First-principles data

At the TM level, AlO4W (C2/m) shows a formation energy of -2.53 eV per atom.